Compound  Functional  Energy difference ΔE with respect to the starting configuration [eV]
Si: silicon with 1 B added and 3 Si removed, in charge state −1, structure 98e11b  Ours   (PBEsol)  -0.93